Q: What does DFT-PBE give for cubic O3PbRu (Pm-3m, cubic)?
A: The density of states N(E) averaged over approximately E_F ± 0.2 eV is 0.539 states/eV per atom, the spin polarization ratio near the Fermi energy is -7.12 % and the largest atomic spin magnetic moment is 1.071 μB.

Task: estimate the LAK result for Sb2S2Te (I4/mmm) (on the lattice of In2S2Te) (remark: doubtful).
Answer: density of states N(E) averaged over approximately E_F ± 0.2 eV 0.151 states/eV per atom

Q: What does DFT-PBEsol give for rhombohedral CuO6Sn2Zn (R3, rhombohedral)?
A: The density of states N(E) averaged over approximately E_F ± 0.2 eV is 0.407 states/eV per atom, the spin polarization ratio near the Fermi energy is -99.90 % and the largest atomic spin magnetic moment is 0.636 μB.

Q: What does DFT (LDA) give for rhombohedral Bi2CoNiSi2 (R3m, rhombohedral)?
A: The density of states N(E) averaged over approximately E_F ± 0.2 eV is 0.468 states/eV per atom.

Q: What does optB88-vdW give for hexagonal tantalum mononitride (P6_3/mmc, hexagonal)?
A: The density of states N(E) averaged over approximately E_F ± 0.2 eV is 0.263 states/eV per atom, the Voigt–Reuss–Hill shear modulus is 203.7 GPa, the Young's modulus (Voigt–Reuss–Hill average) is 506.5 GPa, the C11 is 527.0 GPa, the C12 is 271.3 GPa and the C13 is 143.3 GPa.
In experiments on TaN (hexagonal), the Young's modulus is 590 GPa.

Q: What does DFT (LDA) give for hexagonal GeSn (P6_3/mmc, hexagonal)?
A: The density of states N(E) averaged over approximately E_F ± 0.2 eV is 0.526 states/eV per atom.

Q: What does DFT (LDA) give for hexagonal ReSSe (P-6m2, hexagonal)?
A: The density of states N(E) averaged over approximately E_F ± 0.2 eV is 0.839 states/eV per atom.

Q: What does DFT-r2SCAN give for TaIrCo2 (P4/mmm)?
A: The density of states N(E) averaged over approximately E_F ± 0.2 eV is 0.632 states/eV per atom and the Fermi-surface average of v_F is 3.402 10⁵ m/s.

Task: estimate the DFT-PBE result for VTaSe4 (P-6m2) (-3% biaxial strain in the (0001) plane).
Answer: density of states N(E) averaged over approximately E_F ± 0.2 eV 0.601 states/eV per atom, spin polarization ratio near the Fermi energy -9.32 % and largest atomic spin magnetic moment 1.167 μB

Q: What does rev-vdW-DF2 give for CsCl-type HfOs ((111) plane strained biaxially by +2%)?
A: The density of states N(E) averaged over approximately E_F ± 0.2 eV is 0.139 states/eV per atom, the strain energy per atom is 16.84 meV per atom and the mean in-plane normal stress in the tension-positive convention is 7.879 GPa.

Q: What does SCAN give for hexagonal dinickel germanide (P6_3/mmc, hexagonal)?
A: The density of states N(E) averaged over approximately E_F ± 0.2 eV is 0.592 states/eV per atom.

Q: What does vdW-DF2 give for Ag2AlBC2 (P-6m2) (at 2 GPa)?
A: The density of states N(E) averaged over approximately E_F ± 0.2 eV is 0.208 states/eV per atom.

Task: estimate the RPBE result for ZrWS2 (Pmm2) (-3% uniaxial strain along [010]).
Answer: density of states N(E) averaged over approximately E_F ± 0.2 eV 0.514 states/eV per atom and Fermi-surface average of v_F 4.666 10⁵ m/s

Task: estimate the WC result for hexagonal CuSnTi (P6_3mc, hexagonal) (remark: doubtful).
Answer: density of states N(E) averaged over approximately E_F ± 0.2 eV 0.554 states/eV per atom

Q: What does DFT (LDA) give for hexagonal HfTi3 (P6_3/mmc, hexagonal)?
A: The density of states N(E) averaged over approximately E_F ± 0.2 eV is 1.068 states/eV per atom.

Task: estimate the r2SCAN+rVV10 result for Bi2Mn2O3Se2 (I4/mmm) (remark: not the ground state).
Answer: density of states N(E) averaged over approximately E_F ± 0.2 eV 0.088 states/eV per atom, spin polarization ratio near the Fermi energy 30.99 % and largest atomic spin magnetic moment 4.362 μB